AgS [No. 194] / r2SCAN+rVV10 / total magnetic moment per atom: 0.00 μB per atom
Ca7F48LiMg16(100) surface [No. 5] / r2SCAN (remark: perhaps lowered by a distortion) / surface energy per unit area: 0.85 J m-2
NbO6Re [No. 11] / DD-r2SCANH with spin-orbit coupling / calculated band gap: 2.53 eV
Cu4S4Ti [No. 215] / HSE06 / calculated min. direct gap: 2.64 eV / D_calc: 4.47 g/cm³ / energy above the convex hull of competing phases: 10 meV per atom
Zr7Ni8RuAs8 [Pm] / r2SCAN / formation energy: -0.84 eV per atom
BiLi3Mg2O6 [No. 12], neutral vacant O site, in the oxygen-rich limit / r2SCAN+rVV10 / formation energy: 2.92 eV
Br18Hg8Mg9 [No. 162] / HSE06 / calculated min. direct gap: 1.64 eV / calculated band gap including spin-orbit coupling: 0.91 eV
NNd5Se4(11-1) surface [No. 12] / PBEsol / surface energy per unit area: 0.79 J m-2
Ge5Sc2SeZr [No. 59] / a learned potential, on a structure that the potential relaxed and DFT didn't / V_MLIP (MLIP-relaxed geometry, not DFT-relaxed): 18.31 Å^3/atom / formation energy from a machine-learning potential on its own relaxed structure without DFT relaxation: -0.772 eV per atom / energy relative to competing phases from a machine-learning potential, on a geometry optimized with the potential but not with DFT: 63 meV per atom
HfMgN6Zr4(0001) surface [No. 166] / r2SCAN / surface energy per unit area: 2.15 J m-2
AsCa12Ga11N36Si12 [No. 1], B substituting for Si / derived from HSE06, and from the study of a defect (r2SCAN, against HSE06's band edges) / depth of the dopant acceptor level from the nearest band edge: 1.55 eV
CdGeSr [No. 62] / r2SCAN+rVV10 / D_calc: 5.99 g/cm³ / energy above the convex hull of competing phases: -45 meV per atom / cohesive energy per atom: 3.02 eV per atom / density of states at the Fermi level: 0.10 per eV per atom
Ca3O6Te [No. 163] / HSE06 / calculated min. direct gap: 5.09 eV / calculated band gap including spin-orbit coupling: 5.05 eV
Sc3HfN [R-3m] / r2SCAN / atomic volume: 18.9 Å^3/atom
LaN5Zr3(11-1) surface [No. 12] / r2SCAN / surface energy per unit area: 1.61 J m-2
2H-CSi(10-10) surface, against: water / r2SCAN+rVV10 / ionisation energy I at the semilocal level: 5.90 eV / electron affinity χ from a semilocal functional: 3.31 eV [experiment: CSi (4H, P63mc): electron affinity = 3.55 eV; CSi (cubic, F-43m): ionisation energy = 7 eV (photoemission threshold)]